{"formula": "Ag2B2Se3S", "sg": "C2, no. 5", "xc": "r2SCAN meta-GGA", "RMS atomic displacement (Se, a axis, 298 K) [Å]": 0.111, "u_rms(Se) along b at 298 K [Å]": 0.091, "root-mean-square displacement of selenium along the c axis at 298 K [Å]": 0.089, "RMS atomic displacement (S, a axis, 298 K) [Å]": 0.088, "u_rms(S) along b at 298 K [Å]": 0.088, "root-mean-square displacement of sulfur along the c axis at 298 K [Å]": 0.090}
{"formula": "Se2F", "sg": "P1", "xc": "r2SCAN+rVV10", "RMS atomic displacement (Se, a axis, 298 K) [Å]": 0.146, "u_rms(Se) along b at 298 K [Å]": 0.153, "root-mean-square displacement of selenium along the c axis at 298 K [Å]": 0.147, "RMS atomic displacement (F, a axis, 298 K) [Å]": 0.221, "u_rms(F) along b at 298 K [Å]": 0.172, "root-mean-square displacement of fluorine along the c axis at 298 K [Å]": 0.187}
{"formula": "ZnGaAlTeSe3", "sg": "P1, no. 1", "xc": "r2SCAN+rVV10", "RMS atomic displacement (Zn, a axis, 298 K) [Å]": 0.115, "u_rms(Zn) along b at 298 K [Å]": 0.114, "root-mean-square displacement of zinc along the c axis at 298 K [Å]": 0.115, "RMS atomic displacement (Ga, a axis, 298 K) [Å]": 0.109, "u_rms(Ga) along b at 298 K [Å]": 0.110, "root-mean-square displacement of gallium along the c axis at 298 K [Å]": 0.099}
{"formula": "ZrVSi2O7", "sg": "C2, no. 5", "xc": "r2SCAN+U", "RMS atomic displacement (Zr, a axis, 298 K) [Å]": 0.059, "u_rms(Zr) along b at 298 K [Å]": 0.059, "root-mean-square displacement of zirconium along the c axis at 298 K [Å]": 0.061, "RMS atomic displacement (V, a axis, 298 K) [Å]": 0.069, "u_rms(V) along b at 298 K [Å]": 0.065, "root-mean-square displacement of vanadium along the c axis at 298 K [Å]": 0.072}
{"formula": "Ag2CdSiTe2Se2", "sg": "C2, no. 5", "xc": "r2SCAN+rVV10", "RMS atomic displacement (Ag, a axis, 298 K) [Å]": 0.208, "u_rms(Ag) along b at 298 K [Å]": 0.222, "root-mean-square displacement of silver along the c axis at 298 K [Å]": 0.207, "RMS atomic displacement (Cd, a axis, 298 K) [Å]": 0.177, "u_rms(Cd) along b at 298 K [Å]": 0.154, "root-mean-square displacement of cadmium along the c axis at 298 K [Å]": 0.155}
{"formula": "CrSO4·3H2O", "sg": "Cc, no. 9", "xc": "r2SCAN+U", "RMS atomic displacement (S, a axis, 298 K) [Å]": 0.110, "u_rms(S) along b at 298 K [Å]": 0.104, "root-mean-square displacement of sulfur along the c axis at 298 K [Å]": 0.093, "RMS atomic displacement (O, a axis, 298 K) [Å]": 0.144, "u_rms(O) along b at 298 K [Å]": 0.147, "root-mean-square displacement of oxygen along the c axis at 298 K [Å]": 0.124}
{"formula": "MgBeS2", "sg": "Cm, no. 8", "xc": "r2SCAN meta-GGA", "RMS atomic displacement (S, a axis, 298 K) [Å]": 0.089, "u_rms(S) along b at 298 K [Å]": 0.089, "root-mean-square displacement of sulfur along the c axis at 298 K [Å]": 0.085}
{"formula": "BaAg2SiTe2Se2", "sg": "C2, no. 5", "xc": "r2SCAN+rVV10", "RMS atomic displacement (Ag, a axis, 298 K) [Å]": 0.215, "u_rms(Ag) along b at 298 K [Å]": 0.159, "root-mean-square displacement of silver along the c axis at 298 K [Å]": 0.213, "RMS atomic displacement (Ba, a axis, 298 K) [Å]": 0.115, "u_rms(Ba) along b at 298 K [Å]": 0.137, "root-mean-square displacement of barium along the c axis at 298 K [Å]": 0.130}
{"formula": "PtO2(O2)", "sg": "C2/m, no. 12", "xc": "r2SCAN+rVV10", "RMS atomic displacement (Pt, a axis, 298 K) [Å]": 0.053, "u_rms(Pt) along b at 298 K [Å]": 0.052, "root-mean-square displacement of platinum along the c axis at 298 K [Å]": 0.112, "RMS atomic displacement (O, a axis, 298 K) [Å]": 0.199, "u_rms(O) along b at 298 K [Å]": 0.223, "root-mean-square displacement of oxygen along the c axis at 298 K [Å]": 0.172}
{"formula": "Bi2MnTiO6", "sg": "R3, no. 146", "xc": "r2SCAN+U", "root-mean-square displacement of oxygen along the c axis at 298 K [Å]": 0.095, "298 K rms displacement ⟨u_⊥c²⟩^(1/2) of oxygen atoms [Å]": 0.101}
{"formula": "MnGa2TeSe3", "sg": "P1, no. 1", "xc": "r2SCAN+rVV10", "RMS atomic displacement (Mn, a axis, 298 K) [Å]": 0.120, "u_rms(Mn) along b at 298 K [Å]": 0.115, "root-mean-square displacement of manganese along the c axis at 298 K [Å]": 0.123, "RMS atomic displacement (Ga, a axis, 298 K) [Å]": 0.113, "u_rms(Ga) along b at 298 K [Å]": 0.113, "root-mean-square displacement of gallium along the c axis at 298 K [Å]": 0.106}
{"formula": "RbSnIO6", "sg": "P6322", "xc": "r2SCAN meta-GGA", "root-mean-square displacement of oxygen along the c axis at 298 K [Å]": 0.116, "298 K rms displacement ⟨u_⊥c²⟩^(1/2) of oxygen atoms [Å]": 0.097}
{"formula": "Hg2Ge2AsP3", "sg": "C2, no. 5", "xc": "r2SCAN meta-GGA", "RMS atomic displacement (As, a axis, 298 K) [Å]": 0.113, "u_rms(As) along b at 298 K [Å]": 0.092, "root-mean-square displacement of arsenic along the c axis at 298 K [Å]": 0.099, "RMS atomic displacement (P, a axis, 298 K) [Å]": 0.095, "u_rms(P) along b at 298 K [Å]": 0.095, "root-mean-square displacement of phosphorus along the c axis at 298 K [Å]": 0.093}
{"formula": "Ag2HgSnTe3S", "sg": "Cm", "xc": "r2SCAN+rVV10", "RMS atomic displacement (S, a axis, 298 K) [Å]": 0.125, "u_rms(S) along b at 298 K [Å]": 0.156, "root-mean-square displacement of sulfur along the c axis at 298 K [Å]": 0.131}
{"formula": "BaAl2SiS6", "sg": "P1, no. 1", "xc": "r2SCAN meta-GGA", "RMS atomic displacement (Ba, a axis, 298 K) [Å]": 0.141, "u_rms(Ba) along b at 298 K [Å]": 0.148, "root-mean-square displacement of barium along the c axis at 298 K [Å]": 0.141, "RMS atomic displacement (Al, a axis, 298 K) [Å]": 0.102, "u_rms(Al) along b at 298 K [Å]": 0.096, "root-mean-square displacement of aluminum along the c axis at 298 K [Å]": 0.096}
{"formula": "AgAlP2S6", "sg": "C2, no. 5", "xc": "r2SCAN+rVV10", "RMS atomic displacement (Ag, a axis, 298 K) [Å]": 0.144, "u_rms(Ag) along b at 298 K [Å]": 0.142, "root-mean-square displacement of silver along the c axis at 298 K [Å]": 0.253, "RMS atomic displacement (Al, a axis, 298 K) [Å]": 0.093, "u_rms(Al) along b at 298 K [Å]": 0.094, "root-mean-square displacement of aluminum along the c axis at 298 K [Å]": 0.118}
{"formula": "SrBiFeTiO6", "sg": "R3", "xc": "r2SCAN+U", "root-mean-square displacement of strontium along the c axis at 298 K [Å]": 0.086, "298 K rms displacement ⟨u_⊥c²⟩^(1/2) of strontium atoms [Å]": 0.084, "root-mean-square displacement of bismuth along the c axis at 298 K [Å]": 0.066, "298 K rms displacement ⟨u_⊥c²⟩^(1/2) of bismuth atoms [Å]": 0.089, "root-mean-square displacement of iron along the c axis at 298 K [Å]": 0.070, "298 K rms displacement ⟨u_⊥c²⟩^(1/2) of iron atoms [Å]": 0.068}
{"formula": "Cu2CdSiTe2S2", "sg": "Fmm2, no. 42", "xc": "r2SCAN meta-GGA", "RMS atomic displacement (S, a axis, 298 K) [Å]": 0.102, "u_rms(S) along b at 298 K [Å]": 0.104, "root-mean-square displacement of sulfur along the c axis at 298 K [Å]": 0.104}
{"formula": "Zn2MoO4(TeO3)", "sg": "P2_1, no. 4", "xc": "r2SCAN meta-GGA", "RMS atomic displacement (Zn, a axis, 298 K) [Å]": 0.092, "u_rms(Zn) along b at 298 K [Å]": 0.106, "root-mean-square displacement of zinc along the c axis at 298 K [Å]": 0.099, "RMS atomic displacement (Mo, a axis, 298 K) [Å]": 0.089, "u_rms(Mo) along b at 298 K [Å]": 0.103, "root-mean-square displacement of molybdenum along the c axis at 298 K [Å]": 0.087}
{"formula": "BaAg2VS4", "sg": "I222, no. 23", "xc": "r2SCAN meta-GGA", "RMS atomic displacement (V, a axis, 298 K) [Å]": 0.137, "u_rms(V) along b at 298 K [Å]": 0.111, "root-mean-square displacement of vanadium along the c axis at 298 K [Å]": 0.106, "RMS atomic displacement (S, a axis, 298 K) [Å]": 0.121, "u_rms(S) along b at 298 K [Å]": 0.135, "root-mean-square displacement of sulfur along the c axis at 298 K [Å]": 0.136}
{"formula": "SrN", "sg": "C2/m", "xc": "r2SCAN meta-GGA", "RMS atomic displacement (Sr, a axis, 298 K) [Å]": 0.092, "u_rms(Sr) along b at 298 K [Å]": 0.090, "root-mean-square displacement of strontium along the c axis at 298 K [Å]": 0.090, "RMS atomic displacement (N, a axis, 298 K) [Å]": 0.105, "u_rms(N) along b at 298 K [Å]": 0.107, "root-mean-square displacement of nitrogen along the c axis at 298 K [Å]": 0.106}
{"formula": "ZnMn2GeO6", "sg": "R3", "xc": "r2SCAN+U", "root-mean-square displacement of zinc along the c axis at 298 K [Å]": 0.097, "298 K rms displacement ⟨u_⊥c²⟩^(1/2) of zinc atoms [Å]": 0.075, "root-mean-square displacement of manganese along the c axis at 298 K [Å]": 0.067, "298 K rms displacement ⟨u_⊥c²⟩^(1/2) of manganese atoms [Å]": 0.064, "root-mean-square displacement of germanium along the c axis at 298 K [Å]": 0.064, "298 K rms displacement ⟨u_⊥c²⟩^(1/2) of germanium atoms [Å]": 0.058}